bare W(110) against amorphous Si$_{3}$N$_{4}$ having 4.3 NH$_{2}$ and 4.3 NH sites per nm², initial uptake of MoOF4 after the inhibitor acetic acid (100 Pa; a full layer wherever it stays), precursor at 10 Pa; transition-state theory on optB88-vdW//r²SCAN+rVV10 (no better than guessing on published processes) (remark: r2SCAN+rVV10 missed its lab check on sticking probabilities; first steps on ideal surfaces, not a film's selectivity; one patch of a glass that a learned potential made; the limits are for a further step that takes 1 s or no time; the slab has a lower form; this approach missed its lab check on selectivity; uptake on Si3N4 is rough; uptake on W(110) is rough); lower limit of log10 of the uptake rate on W(110) over that on Si3N4 (250 °C) -10.8; upper limit of log10 of the uptake rate on W(110) over that on Si3N4 (250 °C) 4.3